formula; case; method; remark; weakening of adsorption relative to the clean surface (positive if weaker) [eV]
adsorbed CH₃OH on Mo(321) with preadsorbed (CH₃)₃CN at 3.0 per nm²; surface cell area 1.67 nm²; rev-vdW-DF2; "this method missed its lab check on clean surfaces; the layer has a lower arrangement that the search missed; the search may have missed a lower arrangement of the layer; the clean surface's cell may differ in width"; 0.16
SiH₃Cl adsorbate on tetragonal MoSi₂(112) (Si termination) precovered with C₆H₆ at 1.8 nm⁻²; surface cell area 1.65 nm²; optB88-vdW//rev-vdW-DF2; "the same calculation in rev-vdW-DF2 missed its lab check on clean surfaces; the clean surface's cell may differ in width"; -0.14